Relaxed structures from a DFT study of these cases:
- N on O's site with added H near the interface of amorphous Al2O3 on amorphous In3GaZn2O8
- N on O's site near the interface of amorphous Al2O3 on amorphous In3GaZn2O8

They can include metastable forms and reference structures, such as a clean host or a free molecule. Learned potentials proposed many of the starting structures, and made any amorphous part.

A periodic cell (Al52Ga10HIn30NO157Zn20, charge +3, net moment 1 μB), relaxed in r2SCAN:
271
Lattice="11 0 0 0 11 0 0 0 26.1985" pbc="T T T"
O 0.347 10.078 0.221
In 8.293 3.498 0.329
O 7.532 9.46 0.27
In 2.558 3.743 0.659
O 5.554 7.12 0.655
Zn 6.894 0.209 0.838
Zn 3.574 0.34 0.78
O 9.244 5.161 1.027
Ga 5.736 5.225 1.072
In 3.475 7.432 1.123
In 9.394 9.125 1.113
O 5.948 3.169 1.169
O 1.326 7.735 1.189
In 0.098 6.029 1.419
O 3.856 5.203 1.452
Zn 0.059 2.413 1.622
O 9.186 2.257 1.721
O 3.272 9.668 1.738
O 3.29 2.027 1.935
Zn 1.337 9.714 1.973
O 1.039 3.968 2.281
O 9.415 7.493 2.429
O 5.836 0.091 2.47
O 0.858 0.792 2.589
O 8.85 10.55 2.585
Zn 8.465 5.705 2.715
In 5.32 2.116 2.819
O 6.531 5.598 2.787
O 3.951 7.267 3.191
Zn 4.119 5.185 3.44
Ga 10.327 0.095 3.535
Ga 2.34 1.526 3.486
Zn 8.869 2.724 3.541
O 0.558 6.507 3.622
O 0.234 9.437 3.644
In 4.285 9.466 3.563
O 7.159 1.964 3.95
O 9.441 4.494 4.038
Ga 10.185 7.731 4.122
In 7.266 10.691 4.151
O 3.567 0.378 4.299
O 4.703 3.522 4.258
In 0.644 4.438 4.318
Zn 2.302 7.125 4.279
O 6.127 8.937 4.299
In 6.421 6.886 4.541
O 10.045 1.502 4.646
O 2.638 5.288 4.83
O 1.776 2.568 4.909
O 8.533 7.108 5.031
O 2.915 8.73 5.226
Zn 1.156 9.5 5.395
In 6.337 2.86 5.65
O 8.855 10.137 5.557
O 6.86 4.974 5.719
O 10.845 8.086 5.905
O 6.418 0.527 6.036
Zn 4.36 0.472 6.054
In 3.175 3.849 6.14
In 8.972 5.005 6.072
O 5.117 6.852 6.214
O 0.124 4.823 6.338
In 9.121 0.999 6.472
Zn 1.153 1.623 6.521
O 4.527 2.344 6.643
O 8.181 2.955 6.774
In 8.882 8.393 6.841
O 1.027 10.713 6.863
Zn 0.399 6.566 7.066
In 3.882 8.219 7.08
Zn 5.852 5.473 7.301
O 10.571 2.153 7.457
O 4.333 10.243 7.584
O 9.381 6.422 7.675
O 2.106 2.827 7.769
O 1.769 7.789 7.865
O 4.154 4.718 8.028
O 7.163 8.723 7.952
In 6.458 10.745 8.033
Ga 0.897 9.493 8.222
O 8.395 0.576 8.412
In 4.017 2.543 8.701
O 10.149 9.176 8.796
In 7.783 2.776 8.874
O 6.809 4.838 8.875
O 5.962 1.709 8.955
In 0.378 3.155 9.12
O 4.421 7.914 9.164
Zn 8.628 5.603 9.255
O 9.427 3.861 9.74
Zn 2.192 7.518 9.801
O 1.821 9.656 9.825
In 3.985 9.969 9.832
O 3.369 0.949 9.891
In 6.577 8.113 9.867
In 4.715 5.311 9.992
In 9.299 0.115 10.222
O 10.989 1.292 10.16
O 6.087 10.149 10.187
Ga 10.098 8.094 10.341
O 1.788 3.962 10.385
O 8.478 7.195 10.417
Zn 1.634 0.507 10.583
O 0.46 6.949 10.631
O 4.566 3.326 10.674
Zn 5.918 1.613 10.924
O 7.964 1.685 10.897
O 3.141 6.408 11.053
O 5.99 6.475 11.138
O 9.834 9.543 11.536
Ga 2.952 3.081 11.579
In 9.147 3.004 11.945
In 1.315 5.475 11.922
O 3.745 9.535 12.014
N 2.209 1.45 12.228
Zn 7.832 6.446 12.177
In 4.5 7.445 12.323
O 10.849 3.967 12.445
H 3.033 0.945 12.56
O 7.935 4.595 12.644
O 5.282 1.203 12.674
O 6.257 8.523 12.704
Zn 5.555 10.309 12.778
O 2.901 4.35 12.874
O 10.03 1.368 13.237
Ga 9.913 8.986 13.315
O 8.711 7.582 13.523
Ga 0.84 1.448 13.552
In 2.455 9.368 13.646
O 0.603 8.369 13.76
O 0.796 5.695 14.048
O 3.407 7.473 14.024
Ga 5.897 2.029 14.183
Al 10.929 4.206 14.183
O 5.667 3.876 14.253
Al 7.496 4.226 14.312
O 7.718 2.408 14.374
Zn 3.87 4.544 14.42
O 1.394 10.965 14.498
In 7.134 8.507 14.613
O 6.354 10.466 14.65
O 0.927 2.866 14.726
O 9.419 9.947 14.834
Al 0.703 7.104 15.009
O 9.424 4.457 15.094
In 9.145 1.083 15.191
O 7.272 5.71 15.382
O 3.061 9.374 15.709
O 5.251 1.578 15.904
O 10.176 7.27 15.921
Al 3.643 7.638 15.878
O 4.051 5.785 15.961
Al 8.961 5.964 15.988
O 5.619 7.697 15.961
O 1.911 6.885 16.239
Al 1.83 10.536 16.225
Al 6.141 0.068 16.276
O 3.006 3.538 16.264
Al 9.747 8.992 16.336
Al 5.77 5.878 16.433
Al 1.222 2.636 16.494
O 8.06 8.517 16.643
O 10.385 2.057 16.68
Al 2.368 5.192 16.704
O 7.819 0.419 16.773
O 2.076 1.144 16.845
Al 4.549 2.885 16.925
O 0.296 9.746 16.912
O 0.637 4.318 17.04
O 5.741 4.193 17.231
Al 9.766 3.584 17.378
O 5.491 9.873 17.403
Al 6.527 8.305 17.51
O 8.893 5.18 17.577
O 8.039 2.896 17.826
O 3.851 7.783 17.863
O 6.62 6.434 17.991
Al 7.262 4.464 18.132
O 2.586 10.277 18.223
Al 7.91 1.236 18.335
O 4.209 2.049 18.419
Al 4.085 9.434 18.36
O 2.524 5.31 18.459
Al 0.831 9.646 18.649
Al 2.559 1.151 18.677
O 1.411 2.557 18.774
Al 2.694 6.983 18.913
Al 1.087 4.353 19.07
O 1.296 8.008 19.137
O 6.468 0.632 19.182
O 10.197 3.502 19.189
O 10.123 9.102 19.233
O 6.817 8.579 19.268
O 9.311 0.888 19.367
Al 10.873 1.847 19.531
O 0.042 5.746 19.537
O 0.76 0.198 19.577
Al 7.203 6.847 19.709
Al 10.64 7.449 19.818
Al 5.067 1.595 19.932
O 7.489 4.771 19.889
Al 9.405 5.029 19.985
O 8.927 6.829 20.071
O 4.518 9.41 20.158
Al 6.372 10.037 20.302
Al 9.461 10.356 20.261
O 3.351 0.939 20.377
O 3.428 6.817 20.505
O 5.872 2.897 20.944
O 1.831 4.264 20.86
O 5.92 6.437 20.893
O 7.962 10.221 21.1
O 0.404 1.904 21.283
Al 6.101 4.689 21.322
Al 4.795 7.803 21.301
O 5.554 0.422 21.402
Al 0.928 0.195 21.464
Al 2.922 5.485 21.517
Al 3.807 10.577 21.47
O 0.147 7.474 21.612
O 2.108 9.867 21.568
O 9.754 4.604 21.688
O 10.422 10.334 21.729
O 6.116 8.824 21.995
Al 1.377 3.076 22.083
O 4.3 4.606 22.201
Al 6.416 1.762 22.272
Al 1.745 8.27 22.441
Al 0.018 5.664 22.561
O 1.74 6.361 22.58
O 3.591 8.19 22.633
O 8.105 2.184 22.721
Al 7.538 9.534 22.669
O 7.14 4.809 22.837
O 2.757 2.393 22.999
Al 8.707 3.92 22.957
O 0.688 4.075 23.329
O 3.96 10.895 23.305
O 0.977 0.415 23.44
Al 10.437 9.993 23.446
Al 4.1 3.429 23.53
O 8.973 8.878 23.47
O 5.55 2.408 23.691
O 7.014 10.992 23.657
O 9.911 5.983 23.843
Al 2.623 0.849 23.889
O 0.737 8.806 23.876
O 4.969 6.354 24.133
Al 8.342 1.23 24.249
Al 6.539 5.722 24.264
Al 4.124 7.831 24.259
Al 5.362 10.735 24.387
Al 9.221 7.4 24.477
O 9.786 0.274 24.58
O 9.323 3.461 24.584
O 7.521 7.096 24.86
O 5.33 9.04 24.864
Al 0.042 3.889 24.957
O 3.973 3.387 25.31
Al 0.488 0.62 25.372
O 2.765 7.969 25.352
O 2.312 0.639 25.566
Al 5.648 2.575 25.613
O 6.583 4.562 25.598
O 7.424 1.752 25.672
Al 0.989 8.407 25.659
O 5.15 0.74 25.839
O 0.397 2.346 25.852
O 10.23 7.801 25.855
Al 6.519 8.178 25.87
O 1.019 4.963 25.973

A periodic cell (Al52Ga10HIn30NO157Zn20, charge +4), relaxed in r2SCAN:
271
Lattice="11 0 0 0 11 0 0 0 26.1985" pbc="T T T"
O 0.353 10.096 0.215
In 8.286 3.493 0.305
O 7.528 9.442 0.281
In 2.558 3.747 0.641
O 5.569 7.1 0.633
Zn 6.854 0.178 0.827
Zn 3.554 0.352 0.769
O 9.25 5.136 1.054
Ga 5.734 5.211 1.058
In 3.491 7.443 1.111
In 9.402 9.149 1.105
O 5.962 3.164 1.169
O 1.345 7.755 1.193
O 3.859 5.204 1.446
In 0.094 6.068 1.404
Zn 0.071 2.424 1.595
O 9.195 2.29 1.737
O 3.28 9.684 1.734
O 3.3 2.039 1.936
Zn 1.343 9.724 1.961
O 1.047 3.957 2.288
O 9.412 7.503 2.426
O 5.843 0.086 2.493
O 0.86 0.808 2.579
O 8.858 10.575 2.584
Zn 8.459 5.722 2.716
In 5.321 2.116 2.817
O 6.526 5.607 2.786
O 3.974 7.279 3.181
Zn 4.133 5.197 3.423
Ga 10.342 0.113 3.528
Ga 2.339 1.543 3.479
In 4.303 9.489 3.549
Zn 8.875 2.739 3.551
O 0.561 6.517 3.611
O 0.237 9.45 3.64
O 7.169 1.979 3.945
O 9.434 4.504 4.042
Ga 10.19 7.74 4.117
Zn 2.312 7.138 4.249
In 7.279 10.7 4.162
O 3.561 0.391 4.293
O 4.718 3.536 4.259
In 0.653 4.448 4.306
O 6.129 8.946 4.325
In 6.422 6.896 4.545
O 10.052 1.52 4.638
O 2.649 5.301 4.809
O 1.785 2.578 4.913
O 8.538 7.121 5.032
O 2.924 8.736 5.208
Zn 1.169 9.514 5.385
O 8.855 10.168 5.585
In 6.347 2.863 5.65
O 6.864 4.994 5.729
O 10.85 8.105 5.899
Zn 4.346 0.482 6.045
O 6.395 0.533 6.015
In 3.202 3.858 6.106
In 8.978 5.01 6.077
O 5.103 6.847 6.22
O 0.13 4.861 6.314
In 9.183 1.03 6.493
Zn 1.176 1.641 6.539
O 4.536 2.354 6.641
O 8.172 2.959 6.775
In 8.89 8.406 6.841
O 1.065 10.72 6.858
Zn 0.414 6.588 7.055
In 3.877 8.239 7.066
Zn 5.846 5.479 7.302
O 10.613 2.169 7.463
O 4.339 10.255 7.58
O 9.389 6.429 7.672
O 2.124 2.877 7.75
O 1.778 7.803 7.855
O 7.155 8.719 7.943
O 4.178 4.72 8.048
In 6.464 10.75 8.007
Ga 0.913 9.508 8.221
O 8.393 0.582 8.405
In 4.017 2.55 8.694
O 10.16 9.184 8.785
In 7.785 2.769 8.873
O 6.804 4.853 8.879
O 5.957 1.71 8.952
In 0.367 3.131 9.134
Zn 8.643 5.602 9.25
O 4.377 7.946 9.174
O 9.415 3.861 9.736
Zn 2.264 7.51 9.776
O 1.828 9.665 9.83
In 3.987 10.013 9.825
O 3.335 0.982 9.877
In 6.588 8.13 9.865
In 4.782 5.272 10.025
In 9.293 0.104 10.214
O 10.972 1.293 10.208
O 6.09 10.16 10.171
Ga 10.131 8.096 10.329
O 1.799 3.935 10.376
O 8.503 7.2 10.403
Zn 1.62 0.499 10.61
O 0.513 6.96 10.593
O 4.581 3.3 10.691
Zn 5.926 1.603 10.931
O 7.955 1.671 10.893
O 3.176 6.374 11.048
O 6.011 6.514 11.145
O 9.846 9.54 11.523
Ga 2.95 3.048 11.576
In 9.145 2.98 11.948
In 1.319 5.465 11.892
O 3.759 9.554 12.028
N 2.199 1.435 12.248
Zn 7.87 6.423 12.153
In 4.495 7.445 12.328
O 10.849 3.963 12.409
H 3.02 0.934 12.595
O 7.902 4.573 12.591
O 5.272 1.196 12.684
O 6.232 8.56 12.727
Zn 5.519 10.319 12.836
O 2.913 4.345 12.858
O 10.02 1.365 13.249
Ga 9.905 9.003 13.307
O 8.685 7.602 13.482
Ga 0.83 1.441 13.569
O 0.591 8.372 13.74
In 2.442 9.373 13.658
O 0.797 5.698 14.005
O 3.396 7.476 14.018
Al 10.922 4.212 14.146
Ga 5.884 2.047 14.192
O 5.655 3.887 14.225
Al 7.496 4.236 14.281
O 7.706 2.413 14.361
Zn 3.845 4.516 14.441
O 1.381 10.962 14.518
In 7.137 8.494 14.634
O 0.922 2.883 14.715
O 6.347 10.463 14.652
O 9.4 9.941 14.833
O 9.394 4.487 14.99
Al 0.69 7.098 14.984
In 9.121 1.083 15.198
O 7.255 5.724 15.35
O 3.056 9.371 15.707
O 5.229 1.578 15.9
O 10.152 7.263 15.88
Al 3.629 7.632 15.888
O 4.04 5.784 15.958
Al 8.952 5.943 15.957
O 5.607 7.696 15.961
O 1.893 6.879 16.217
Al 6.115 0.069 16.286
O 2.999 3.541 16.252
Al 9.741 8.982 16.336
Al 1.826 10.53 16.254
Al 5.763 5.872 16.425
Al 1.201 2.642 16.485
O 8.049 8.522 16.646
O 10.366 2.069 16.664
Al 2.349 5.195 16.71
O 7.796 0.421 16.772
O 2.049 1.152 16.854
Al 4.532 2.879 16.94
O 0.284 9.731 16.917
O 0.624 4.314 17.043
O 5.738 4.182 17.215
Al 9.756 3.563 17.43
O 5.473 9.865 17.4
O 8.877 5.148 17.53
Al 6.515 8.299 17.514
O 8.029 2.877 17.851
O 3.832 7.772 17.866
O 6.616 6.422 17.982
Al 7.256 4.451 18.129
O 2.572 10.268 18.201
Al 7.895 1.217 18.35
O 4.19 2.038 18.428
Al 4.07 9.424 18.366
O 2.518 5.308 18.459
Al 2.531 1.14 18.694
Al 0.815 9.63 18.66
O 1.4 2.563 18.798
Al 2.689 6.974 18.942
Al 1.097 4.354 19.096
O 6.451 0.611 19.187
O 10.181 3.498 19.221
O 1.296 8.002 19.155
O 6.804 8.568 19.267
O 10.119 9.097 19.251
O 9.308 0.879 19.369
O 0.029 5.741 19.532
O 0.769 0.2 19.572
Al 10.867 1.842 19.556
Al 7.193 6.837 19.702
Al 5.048 1.57 19.942
O 7.488 4.755 19.887
Al 10.639 7.456 19.89
Al 9.399 5.029 20.025
O 8.913 6.818 20.058
O 4.507 9.39 20.157
Al 6.36 10.019 20.313
Al 9.451 10.349 20.271
O 3.338 0.906 20.384
O 3.424 6.796 20.529
O 5.868 2.875 20.944
O 1.836 4.286 20.881
O 5.915 6.42 20.886
O 7.951 10.213 21.104
O 0.411 1.898 21.294
Al 6.102 4.67 21.316
Al 4.796 7.791 21.296
O 5.539 0.398 21.412
Al 0.928 0.182 21.467
Al 3.781 10.533 21.484
Al 2.934 5.489 21.589
O 0.14 7.433 21.622
O 2.082 9.837 21.57
O 9.76 4.642 21.724
O 10.405 10.361 21.738
O 6.125 8.801 21.987
Al 1.376 3.078 22.091
O 4.334 4.593 22.219
Al 6.413 1.737 22.267
Al 1.708 8.189 22.416
Al 0.091 5.725 22.569
O 3.602 8.217 22.615
O 8.106 2.159 22.717
O 1.853 6.318 22.72
Al 7.544 9.511 22.669
O 7.149 4.792 22.828
Al 8.709 3.888 22.939
O 2.765 2.385 22.99
O 0.685 4.06 23.329
O 3.946 10.882 23.32
Al 10.443 9.98 23.443
O 0.974 0.405 23.453
Al 4.109 3.405 23.531
O 8.977 8.863 23.482
O 5.555 2.378 23.697
O 7.012 10.971 23.658
Al 2.617 0.85 23.89
O 10.039 5.974 23.934
O 0.732 8.788 23.879
O 4.991 6.369 24.13
Al 8.328 1.198 24.244
Al 6.557 5.71 24.248
Al 4.118 7.842 24.239
Al 5.358 10.725 24.382
Al 9.263 7.387 24.482
O 9.779 0.263 24.583
O 9.295 3.491 24.583
Al 0.009 3.967 24.937
O 7.556 7.067 24.855
O 5.345 9.029 24.855
O 3.985 3.381 25.312
Al 0.471 0.65 25.355
O 2.783 7.994 25.36
O 2.296 0.703 25.574
Al 5.651 2.56 25.61
O 6.577 4.552 25.588
O 7.427 1.734 25.677
Al 1.002 8.418 25.652
O 5.151 0.724 25.847
O 0.352 2.383 25.839
Al 6.538 8.157 25.845
O 10.24 7.801 25.888
O 1.021 4.979 25.995

A periodic cell (Al52Ga10HIn30NO157Zn20), relaxed in r2SCAN:
271
Lattice="11 0 0 0 11 0 0 0 26.1985" pbc="T T T"
O 7.547 9.478 0.246
O 0.338 10.071 0.208
In 8.242 3.519 0.4
In 2.558 3.743 0.648
O 5.546 7.164 0.622
Zn 6.945 0.242 0.816
Zn 3.601 0.339 0.775
O 9.232 5.184 1.002
Ga 5.733 5.272 1.047
In 3.471 7.456 1.101
In 9.402 9.113 1.085
O 5.975 3.191 1.152
O 1.32 7.735 1.158
O 3.857 5.218 1.417
In 0.096 6.029 1.418
Zn 0.05 2.408 1.632
O 9.181 2.238 1.708
O 3.277 9.675 1.737
O 3.294 2.034 1.914
Zn 1.341 9.722 1.962
O 1.042 3.969 2.268
O 5.859 0.111 2.429
O 9.449 7.492 2.407
O 0.868 0.785 2.577
O 8.863 10.523 2.576
O 6.536 5.634 2.748
Zn 8.47 5.723 2.713
In 5.332 2.12 2.799
O 3.947 7.263 3.16
Zn 4.132 5.191 3.42
Ga 10.328 0.087 3.534
Ga 2.347 1.537 3.478
Zn 8.873 2.732 3.532
O 0.574 6.506 3.606
O 0.251 9.435 3.634
In 4.295 9.456 3.565
O 7.164 1.973 3.934
O 9.449 4.508 4.011
Ga 10.203 7.733 4.117
O 4.717 3.531 4.209
O 6.162 8.931 4.219
In 7.277 10.707 4.152
O 3.578 0.379 4.268
In 0.655 4.429 4.315
Zn 2.315 7.121 4.277
O 10.047 1.516 4.609
In 6.433 6.888 4.56
O 2.656 5.289 4.816
O 1.781 2.574 4.891
O 8.552 7.135 5.011
O 2.947 8.716 5.205
Zn 1.186 9.491 5.383
In 6.329 2.875 5.633
O 8.878 10.173 5.559
O 6.873 4.99 5.667
O 10.86 8.094 5.896
Zn 4.34 0.485 6.044
O 6.387 0.509 5.997
In 8.972 4.996 6.064
In 3.162 3.891 6.181
O 5.152 6.897 6.233
O 0.115 4.845 6.305
In 9.169 1.052 6.482
Zn 1.197 1.599 6.543
O 4.522 2.361 6.606
O 8.146 2.96 6.757
In 8.898 8.417 6.839
O 1.206 10.663 6.865
Zn 0.399 6.567 7.067
In 3.896 8.228 7.095
Zn 5.888 5.476 7.303
O 10.628 1.978 7.535
O 4.349 10.249 7.563
O 2.122 2.881 7.737
O 9.379 6.434 7.661
O 1.79 7.766 7.863
O 4.188 4.716 8.042
O 7.184 8.736 7.967
In 6.45 10.757 8.012
Ga 0.945 9.488 8.226
O 8.373 0.558 8.395
In 4.004 2.535 8.686
O 10.18 9.18 8.789
O 5.965 1.72 8.932
In 7.79 2.782 8.86
O 6.838 4.836 8.908
In 0.388 3.047 9.101
O 4.414 7.981 9.197
Zn 8.649 5.602 9.254
O 9.449 3.857 9.722
O 3.268 0.973 9.801
Zn 2.236 7.518 9.808
In 3.964 10.046 9.827
In 6.57 8.134 9.882
O 1.81 9.619 9.861
In 4.78 5.247 10.006
In 9.312 0.107 10.177
O 6.077 10.173 10.198
Ga 10.125 8.086 10.336
O 10.909 1.363 10.393
O 1.789 3.878 10.389
O 8.492 7.202 10.414
O 0.483 6.933 10.629
Zn 1.58 0.469 10.674
O 4.579 3.278 10.698
Zn 5.937 1.643 10.918
O 7.96 1.675 10.89
O 3.173 6.366 11.035
O 6.006 6.474 11.148
O 9.835 9.531 11.53
Ga 2.944 2.98 11.584
In 9.245 2.952 11.867
In 1.355 5.422 11.886
O 3.741 9.531 12.019
Zn 7.856 6.394 12.155
N 2.225 1.38 12.307
In 4.492 7.457 12.297
O 10.869 3.977 12.454
O 7.981 4.541 12.629
H 3.049 0.93 12.703
O 5.315 1.203 12.681
O 6.258 8.53 12.694
Zn 5.564 10.314 12.747
O 2.917 4.301 12.855
O 10.047 1.393 13.308
Ga 9.914 8.967 13.304
O 8.709 7.558 13.513
Ga 0.87 1.444 13.594
In 2.455 9.395 13.654
O 0.609 8.365 13.752
O 0.828 5.683 14.041
O 3.413 7.489 14.016
Ga 5.903 2.02 14.201
O 5.679 3.869 14.242
Al 10.948 4.201 14.185
Al 7.521 4.198 14.296
Zn 3.874 4.528 14.395
O 7.71 2.394 14.454
In 7.135 8.505 14.594
O 1.362 10.94 14.559
O 6.352 10.458 14.662
O 0.94 2.874 14.761
O 9.411 9.92 14.831
Al 0.718 7.092 14.99
O 9.443 4.453 15.098
In 9.163 1.072 15.215
O 7.277 5.689 15.368
O 3.069 9.367 15.726
O 5.246 1.565 15.927
O 4.053 5.77 15.94
O 10.187 7.255 15.903
Al 3.643 7.627 15.869
O 5.62 7.681 15.95
Al 8.962 5.959 15.979
O 1.919 6.881 16.23
Al 6.149 0.057 16.287
O 3.011 3.528 16.293
Al 9.753 8.969 16.33
Al 1.832 10.521 16.263
Al 5.772 5.857 16.415
Al 1.233 2.64 16.52
O 8.065 8.483 16.636
O 10.396 2.051 16.711
Al 2.371 5.19 16.708
O 7.831 0.394 16.79
O 2.069 1.138 16.878
O 0.288 9.727 16.934
Al 4.541 2.865 16.955
O 0.644 4.324 17.04
O 5.736 4.179 17.231
Al 9.774 3.589 17.375
O 5.489 9.853 17.396
Al 6.526 8.285 17.499
O 8.881 5.173 17.565
O 8.037 2.887 17.819
O 3.852 7.756 17.876
O 6.61 6.42 17.977
Al 7.258 4.452 18.129
O 2.587 10.262 18.223
Al 7.91 1.232 18.341
Al 4.082 9.412 18.353
O 4.204 2.036 18.455
O 2.539 5.311 18.461
Al 2.539 1.14 18.713
Al 0.828 9.635 18.674
O 1.426 2.586 18.796
Al 2.695 6.974 18.956
Al 1.09 4.386 19.086
O 6.462 0.624 19.17
O 10.194 3.509 19.178
O 1.315 8.016 19.166
O 6.807 8.569 19.254
O 10.136 9.113 19.27
O 9.316 0.899 19.368
O 0.026 5.776 19.449
Al 10.875 1.867 19.527
O 0.778 0.224 19.557
Al 7.194 6.837 19.7
O 7.481 4.759 19.88
Al 9.418 5.059 19.947
Al 10.646 7.46 19.912
Al 5.064 1.573 19.971
O 8.905 6.832 20.04
O 4.514 9.389 20.146
Al 6.361 10.025 20.294
Al 9.46 10.371 20.267
O 3.334 0.911 20.407
O 3.408 6.808 20.558
O 1.815 4.332 20.904
O 5.909 6.423 20.875
O 5.893 2.865 20.969
O 7.952 10.236 21.078
O 0.42 1.923 21.271
Al 6.114 4.667 21.321
Al 4.803 7.797 21.304
O 5.55 0.397 21.39
Al 0.934 0.211 21.463
O 2.058 9.846 21.549
Al 3.773 10.512 21.486
O 9.816 4.656 21.631
Al 2.918 5.519 21.648
O 0.128 7.454 21.627
O 10.393 10.421 21.741
O 6.142 8.815 21.978
Al 1.347 3.115 22.092
O 4.338 4.598 22.209
Al 6.484 1.708 22.304
Al 1.677 8.175 22.395
Al 0.085 5.775 22.527
O 3.599 8.29 22.592
O 8.147 2.301 22.689
Al 7.532 9.593 22.665
O 7.159 4.869 22.831
O 1.861 6.321 22.811
O 2.74 2.428 23.006
Al 8.795 4.101 22.973
O 0.613 4.061 23.339
O 3.959 10.929 23.3
O 0.992 0.435 23.436
Al 10.424 10.01 23.437
Al 4.117 3.418 23.516
O 8.951 8.911 23.479
O 7.007 0.098 23.576
O 5.562 2.404 23.689
O 9.793 5.899 23.774
Al 2.627 0.875 23.884
O 0.718 8.82 23.866
O 4.967 6.435 24.088
Al 6.517 5.766 24.239
Al 4.108 7.907 24.218
Al 8.512 1.503 24.261
Al 9.211 7.388 24.427
Al 5.387 10.803 24.355
O 9.807 0.328 24.574
O 9.316 3.364 24.601
O 7.516 7.119 24.848
O 5.35 9.099 24.824
Al 0.044 3.856 24.971
O 3.981 3.393 25.3
O 2.782 8.046 25.35
Al 0.508 0.612 25.366
O 2.328 0.626 25.562
Al 5.659 2.587 25.596
O 6.564 4.606 25.577
Al 0.988 8.412 25.628
O 7.435 1.786 25.657
O 5.164 0.766 25.832
O 10.232 7.774 25.805
Al 6.516 8.216 25.835
O 0.434 2.336 25.866
O 1.001 4.958 25.969
